First-principles data

When the V_N–S complex in titanium(III) nitride (space group Fm-3m) is calculated with r²SCAN (remark: not checked against measurements; the small cell strains the interstitial, raising its energy), the log10 of the vacancies per host atom needed to trap half of the S (100 °C) is -94.2, the log10 of the vacancies per host atom needed to trap half of the S (400 °C) is -51.9 and the log10 of the vacancies per host atom needed to trap half of the S (800 °C) is -32.2.